compound; case; method; remark; computed doping-induced band gap change between the host-like band edges [eV]
C2/m β-Ga2O3 with 1.67% In substitution on the Ga sublattice (6.3×10²⁰ dopants/cm³); charge-neutral periodic doping, site bonded to 6 oxygen atoms, cell fixed to the undoped r2SCAN lattice, no spin-orbit interaction; LAK on r2SCAN geometries; the same calculation in HSE06 missed its lab check; 0.014
GaAs (space group F-43m) doped with C to 1.4×10²¹ cm⁻³ (6.25% substitution of As); without spin-orbit coupling, periodic arrangement of neutral dopant atoms, undoped bulk r2SCAN cell dimensions; r2SCAN; the same calculation in HSE06 missed its lab check; -0.232
P63mc phase of ZnO incorporating 1.2×10²¹ Mo atoms per cm³ in place of 2.78% of its Zn atoms; non-SOC calculation, ordered array of charge-neutral dopants, undoped r2SCAN cell parameters, dopant point group 3m; HSE06 on r2SCAN geometries; this method missed its lab check; -0.226
SiGe (space group F-43m) doped with 3.7×10²⁰ cm⁻³ C occupying 1.56% of the Si sublattice; periodically doped ordered alloy, neutral impurities, r2SCAN cell parameters from before doping, excluding SOC; r2SCAN; "the same calculation in HSE06 missed its lab check; other states lie between the host-like edges"; -0.004
P63mc phase of ZnO incorporating 1.2×10²¹ Ca atoms per cm³ in place of 2.78% of its Zn atoms; without spin-orbit coupling, periodic arrangement of neutral dopant atoms, undoped bulk r2SCAN cell dimensions; LAK on r2SCAN geometries; the same calculation in HSE06 missed its lab check; 0.085
Br-doped 2H-MoSe2 (P63/mmc) with 1.56% of Se sites substituted (5.0×10²⁰ cm⁻³); ordered uncharged dopants in a bulk layered crystal, r2SCAN+rVV10-optimized lattice of the undoped material, spin-orbit effects ignored; LAK on r2SCAN+rVV10 geometries; the same calculation in HSE06 missed its lab check; -0.065
titanium-doped SnO2 (space group P42/mnm) with 4.17% of the tin substituted (1.1×10²¹ dopant atoms/cm³); without spin-orbit coupling, periodic arrangement of neutral dopant atoms, undoped bulk r2SCAN cell dimensions; LAK on r2SCAN geometries; the same calculation in HSE06 missed its lab check; 0.097
InAs (space group F-43m) doped with Sn to 1.1×10²¹ cm⁻³ (6.25% substitution of In); neutral dopants in a periodic supercell, lattice constants fixed at the undoped r2SCAN+rVV10 values, without SOC; HSE06 on r2SCAN geometries; this method missed its lab check; -0.130